ordered W0.25Mo0.75 (space group Cmmm), -3% strain applied along the [010] axis
functional: GGA-PBEsol
longest distance from W to its first shell of neighbours: 2.752 Å
mean transverse strain: 1.004 %

Nb2TiWO8 (space group Cm), P = 9 GPa
functional: r²SCAN
remark: doubtful: the cells may differ in a second way, such as a distortion that only some of them made, so their differences needn't come from the stated change
longest distance from W to its first shell of neighbours: 2.236 Å
change in volume: -7.003 %

W3Ge2Si4 (space group Cm), (100) biaxial strain, ε = +2.25%
functional: r²SCAN
longest distance from W to its first shell of neighbours: 2.759 Å
strain normal to the (100) plane: -0.688 %

W3Re (space group P2/m), (001) biaxial strain, ε = +1%
functional: GGA-PBEsol
longest distance from W to its first shell of neighbours: 2.747 Å
strain normal to the (001) plane: -0.842 %

W2Co2CuAl3 (space group Pmmm), P = 4 GPa
functional: GGA-PBE
longest distance from W to its first shell of neighbours: 2.728 Å
change in volume: -2.032 %

NbWO4 (space group Cmmm), (001) biaxial strain, ε = +1.2%
functional: GGA-PBEsol
longest distance from W to its first shell of neighbours: 2.040 Å
strain normal to the (001) plane: -0.858 %

WRe7 (space group Pmmm)
functional: GGA-PBEsol
longest distance from W to its first shell of neighbours: 2.789 Å

W2Ta3 (space group Fmmm)
functional: r²SCAN
longest distance from W to its first shell of neighbours: 3.235 Å

ordered W0.5Mo0.5Se2 (space group Pmma), (100) biaxial strain, ε = +1%
functional: PBE+D3(BJ)
longest distance from W to its first shell of neighbours: 2.538 Å
strain normal to the (100) plane: -0.386 %

SnWO5 (space group Cm), P = 10 GPa
functional: r²SCAN
longest distance from W to its first shell of neighbours: 2.098 Å
change in volume: -7.012 %

WNiSi (space group Amm2)
functional: GGA-PBE
longest distance from W to its first shell of neighbours: 2.963 Å

Ti2W3 (space group Fmmm), (010) biaxial strain, ε = -2.25%
functional: r²SCAN
longest distance from W to its first shell of neighbours: 2.778 Å
strain normal to the (010) plane: 2.212 %